[LDA] Al2CoZr6 (P-62m), compare: mixture: DFT-LDA atomic volume = 18.99 Å³ per atom, E_f (LDA) = -0.354 eV atom⁻¹, largest atomic magnetic moment in the local density approximation = 0.00 μB